With r²SCAN molecular dynamics, we obtain for one impact of a neutral 25 eV Xe atom on pristine Mo(110) (incidence ⊥ surface, top-layer Mo 0.87 Å off the incident axis, another Mo 0.84 Å off it at depth 2.1 Å, slab T = 0 K, depth from the top host atom (+ below, − above)) (remark: one trajectory, not a mean) a gain in potential energy (at 463.6 fs) of 5.92 eV.
With DFT-r2SCAN, we obtain for Mn in solid solution in Pd2Si in P-62m, no. 189 (chemical-potential range limited by precipitation of the pure elements or by vacancies forming spontaneously, without other compounds as competing phases) (remark: not checked against measurements) an equilibrium activation energy of diffusion as an interstitial, from its most stable site (Pd-rich) of 4.40 eV and an equilibrium activation energy of diffusion as an interstitial, from its most stable site (Si-rich) of 3.78 eV.
Calculations on the oxidation by aqueous H2O2 plus NH3 of the Si-Si back bond of SiF2-Si on an edge of an H-capped Si10 cluster ((100) model) (microsolvated by 3 additional waters, 1 M etchant with its components preassociated, oxidation via a stepwise route) with ωB97M-V/SMD//B3LYP-D4 (remark: this method missed its lab check) yield an electronic energy of the reactant complex relative to the separated reactants of -32.7 kJ/mol, an electronic energy of the first transition state relative to the separated reactants (Si-O forms and 2 H transfers) of -28.5 kJ/mol, an electronic energy of the intermediate relative to the separated reactants (adduct) of -90.8 kJ/mol, an electronic energy of the second transition state relative to the separated reactants (Si-O forms, Si-Si breaks and O-O breaks) of -62.9 kJ/mol and an electronic energy of the product complex relative to the separated reactants of -620.0 kJ/mol.
With DFT-PBEsol, we obtain for the band of the antisymmetric deformation of CH3 bonded to C (3 modes per cell) at the reacting site before the step O-H* + (O)2Hf(NEtMe)2* → (O)3Hf(NEtMe)* + HNEtMe (earlier: Hf(NEtMe)4 binds at O-H and loses NEtMe as HNEtMe, then the grafted group loses NEtMe as HNEtMe to another O-H) on amorphous SiO2 slab bearing 4.1 OH per square nanometer of surface (computational cell 1.5 nm² in area) (remark: such values missed their lab check in r2SCAN+rVV10; one small patch, and a learned potential made the glass) a harmonic wavenumber (intensity-weighted mean) of 1418 cm-1.
Calculations on the reaction AsH3(g) + CH3* → AsH2* + CH4(g) (exchange with a surface group; the molecule's H atom bonds to the surface group's C atom, and the rest of the molecule stays on the surface) at a surface Al atom on otherwise uncovered (110) surface of AlAs (with an H-terminated As neighbour, 1.36 nm² supercell) with RPBE//r²SCAN+rVV10 (remark: not checked against measurements) yield an activation barrier (from the adsorbed state) of 0.99 eV, a transition-state energy (relative to the separated reactants) of 0.74 eV and a reverse barrier (from the adsorbed products) of 1.26 eV.
Calculations on a Sn–Ga defect pair (SnSi–GaSi) in diamond cubic Si (most favourable atomic arrangement for each defect charge) with DFT-HSE06 (remark: the pair may not be bound) yield a transition level above valence band (0/-1) of 0.22 eV, a pressure coefficient of the transition level's height above the valence band (0/-1) of -2 meV/GPa and a pressure coefficient of the transition level's depth below the conduction band (0/-1) of -15 meV/GPa.
With binary-encounter-Bethe (BEB) theory on G0W0 levels//ωB97X-D3(BJ), we obtain for gaseous Ga(GeH3)Cl2 (name: dichloro(germyl)gallium) (remark: not checked against measurements) a total electron-impact ionization cross section at 12 eV of 0.257 Å², a total electron-impact ionization cross section at 15 eV of 2.34 Å², a total electron-impact ionization cross section at 20 eV of 6.02 Å², a total electron-impact ionization cross section at 30 eV of 10.6 Å², a total electron-impact ionization cross section at 50 eV of 13.9 Å² and a total electron-impact ionization cross section at 70 eV of 14.2 Å².
With DD-PBE0 on HSE06 geometries, we obtain for F on O's site next to Si on Ge's site in alpha-quartz GeO2 in P3121 (charge 0, spin 1/2, about C1 symmetry, nucleus: O with 2 Ge at 1.73 to 1.78 Å, 1.78 Å from the atom with the most spin) (remark: this charge is never the stable one) an isotropic ¹⁷O hyperfine coupling a of -91.2 MHz, an axial ¹⁷O hyperfine coupling b (A∥ = a + 2b) of -14.9 MHz, a quadrupole coupling eQVzz/h of ¹⁷O of -7.47 MHz and a net spin on the atom (in its Voronoi cell) of 0.090 electrons.
Calculations on the protolytic cleavage of a ligand from NbI5 by HN(CH3)2 yielding Nb(N(CH3)2)I4 and HI in the gas phase with PBE0-D3(BJ) on a saddle from the learned potential OrbMol-v2 (remark: not checked against measurements; DFT didn't confirm this saddle) yield a transition-state electronic energy relative to the separated reactants (singlet path, step 1 of 2) of 1.6 kJ/mol.
Calculations on tetragonal (P42/nmc) HfO2 with Sn on 6.25% of the cation sites (clamped to the polar phase's (001) plane at -2% biaxial strain, in its own lowest orientation, one quasi-random Hf30Sn2O64 cell) with HSE06 on r²SCAN+rVV10 geometries (remark: not checked against measurements; the tetragonal cell is distorted, and is tetragonal only on average) yield a highest filled level relative to the polar Pca21 film's (aligned at the anions) of -0.09 eV and a lowest empty level relative to the polar Pca21 film's (aligned at the anions) of 0.25 eV.
Calculations on a H–Si defect pair (H_i–Si_Hf) in monoclinic HfO2 in P21/c, no. 14 (spin state with total moment 1 μB for defect charge 0 and 0 μB for defect charge -1) with DFT-r2SCAN (remark: one charge is never the lowest (negative U); such values missed their lab check) yield a relaxation energy (charge -1, from the geometry of charge 0) of 2.63 eV.
Calculations on an O atom (bonded to 1 Ga and 2 Zn at 1.82 to 2.03 Å) in amorphous ternary oxide containing gallium and zinc in a mole ratio of 2 to 1 (melt-quench model no. 6, without defects) with r²SCAN with semicore states (remark: such values missed their lab check; a learned potential made the glass) yield a quadrupole coupling C_Q of ¹⁷O of 5.33 MHz.
With TASK, we obtain for an interstitial H atom close to the interface between SiO2 and 4H-SiC(1-100) (amorphous SiO2 layer, 5.6 Å away from interface 2, bonded to 1 oxygen atom(s) when the charge is +1 and 1 when it is -1) (remark: one site in one model; one charge is only metastable; includes a wider rearrangement of the stack; its rebonding leaves an atom further out short of a bond; involves a charge that breaks a bond of the interface's own; the H stays a proton, with its electrons on the stack's own atoms; not converged with the cell's size; its depth differs with its charge; the same calculation in HSE06 missed its lab check) a transition level above valence band of 4H-SiC (0/-1) of -1.04 eV.
Calculations on an O atom (bonded to 3 In and 1 Zn; 2.80 Å from the defect) at interstitial H (charge -1; as H on metal; nearest metals Ga at 1.6 Å, In at 2.9 Å, In at 3.1 Å, Zn at 3.2 Å and In at 3.3 Å) in non-crystalline In–Ga–Zn oxide with [In]:[Ga]:[Zn] = 10:1:1 with HSE06 on r²SCAN geometries (remark: such values missed their lab check; a learned potential made the glass; the structure isn't a minimum in HSE06; usually not the lowest form at this charge) yield a quadrupole coupling C_Q of ¹⁷O of 2.88 MHz.
With LAK on r²SCAN geometries, we obtain for an In atom (bonded to 6 O; 3.77 Å from the defect) at an O vacancy holding one H (charge +1; as H on metal; the missing O was bonded to 1 In, 1 Ga and 1 Zn; nearest metals Ga at 1.8 Å, In at 2.1 Å, Zn at 2.3 Å, Ga at 3.1 Å and In at 3.7 Å) in amorphous In-Ga-Zn oxide (In:Ga:Zn = 3:2:1) (remark: such values missed their lab check, which had only other elements; a learned potential made the glass) a quadrupole coupling C_Q of ¹¹⁵In of -100 MHz.
With RPBE, we obtain for one added atom of phosphorus in ZrSi2 in Cmcm, no. 63 (kick-out configuration on an Si site) (remark: not checked against measurements; a host atom left its site as it relaxed) a formation energy relative to that of P's most stable site (extreme Zr-rich limit, where a native defect costs no energy) of 3.69 eV, a formation energy relative to that of P's most stable site (extreme Si-rich limit, where a native defect costs no energy) of 2.23 eV and a formation energy relative to that of P's most stable site (chemical potentials midway between their two extremes) of 2.96 eV.
Calculations on the Cu(111)/bcc Ta(110) CSL heterointerface containing As (most stable site, one solute atom per 0.78 nm², matched at 14:10 surface cells, rotated by 10.2°, Ta strained by 3.1% and -2.7%) with DFT-r2SCAN (remark: an idealized interface, with no sites tried inside the Ta) yield a shortest As-Cu distance from the solute of 2.44 Å, a shortest As-Ta distance from the solute of 2.63 Å, a Bader charge of the As solute of -0.70 e and a Voronoi volume of the As solute of 13.6 Å³.
With binary-encounter-Bethe (BEB) theory on Hartree-Fock orbitals with an ωB97M-V threshold, we obtain for gaseous BMe3(PMe3) (name: trimethyl(trimethylphosphine)boron) (remark: not checked against measurements) an electron-impact ionization rate coefficient (Maxwellian electrons, kT = 2 eV) of 5.3e-16 m³/s, an electron-impact ionization rate coefficient (Maxwellian electrons, kT = 3 eV) of 4.3e-15 m³/s, an electron-impact ionization rate coefficient (Maxwellian electrons, kT = 5 eV) of 2.9e-14 m³/s and an electron-impact ionization rate coefficient (Maxwellian electrons, kT = 10 eV) of 1.6e-13 m³/s.
With PBEsol (partly with r²SCAN force constants) + T-matrix and Boltzmann transport, we obtain for Au incorporated on the Ga sublattice (AuGa) in hexagonal GaN (net charge -2 per defect, number density 1 x 10^20/cm^3, scattering by free charge carriers excluded) (remark: the same calculation in r2SCAN missed its lab check on dopants that give free carriers; from a small supercell, whose images affect the defect strongly; rough, as an atom is too loosely held to be harmonic) a mean phonon-defect scattering rate from the mass change alone (1 THz) of 0.19 ns⁻¹, a mean phonon-defect scattering rate from the mass change alone (1.5 THz) of 1.2 ns⁻¹, a mean phonon-defect scattering rate from the mass change alone (2 THz) of 5.9 ns⁻¹, a mean phonon-defect scattering rate from the mass change alone (3 THz) of 130 ns⁻¹, a mean phonon-defect scattering rate from the mass change alone (4 THz) of 59 ns⁻¹ and a mean phonon-defect scattering rate from the mass change alone (6 THz) of 32 ns⁻¹.
Calculations on the fluorine-on-oxygen substitutional defect in amorphous indium-gallium-zinc oxide (In:Ga:Zn molar ratio of 2:3:1) (charge +1, as a fluoride ion, with F bonded to Ga at 2.18 Å, Ga at 2.25 Å, In at 2.29 Å, In at 2.35 Å) with DFT-r2SCAN (remark: a learned potential made the glass) yield a highest harmonic wavenumber of the defect's atoms, with the host held of 343 cm-1 and a Bader charge of that F of -0.80 e.
With r²SCAN on HSE06 geometries, we obtain for a Mo–Al defect pair (MoIn–AlIn) in bixbyite In2O3 in Ia-3, no. 206 (charge +2, spin 1/2, on the In site with 6 O at a mean 2.18 Å and the In site with 6 O at a mean 2.19 Å, about C1 symmetry, nucleus: In with 6 O at 2.12 to 2.38 Å, 3.35 Å from the atom with the most spin) a quadrupole coupling eQVzz/h of ¹¹⁵In of -132 MHz and a net spin on the atom (in its Voronoi cell) of 0.002 electrons.
With RPBE ΔSCF on r²SCAN+rVV10 geometries, we obtain for a Ru atom (bonded to 4 C, and to 2 Si and 2 Ti of the surface) of intact adsorbed RuCp2 on clean C54-TiSi2(001) slab (θ = 0.64 nm⁻²) (remark: its lab check passed, but had no case like this; the thin slab distorts; the surface is metastable, as it has a lower form; partly dissociated, with a bond stretched by over 18%; its calibration, in a metal, may not carry over; a bond of the surface opens; less sure for a transition metal in a compound) a core-level Ru 3d5/2 binding energy (from the Fermi level, calibrated to one measured line) of 279.24 eV.
Calculations on the recoil ejection of AlCl from the surface of chlorinated α-Al2O3(0001), with 5.1 terminal Cl and 5.1 bridging OH per nm² (kick along the outward normal to the group fragment of 1 Al and 1 Cl as a whole, which has 3 Al-O bonds to the surface and whose Al lies 2.09 Å below the highest atom, 1.37 nm² cell at 0 K, one trajectory after a recoil of 20.64 eV) with r²SCAN molecular dynamics yield a gain in potential energy (at 65.26 fs) of 14.04 eV.
Calculations on an interstitial Ta atom (Ta_i) in A-La2O3 with G0W0@r²SCAN + r²SCAN relaxation energies (remark: a lower state may be missing; spin-orbit coupling matters here, and is left out; less sure for a partly filled d or f shell; r2SCAN misplaces the host's 4f levels; the host's gap may be too narrow; not converged with the cell's size; not checked against measurements) yield a transition level above valence band (0/-1) of 4.73 eV.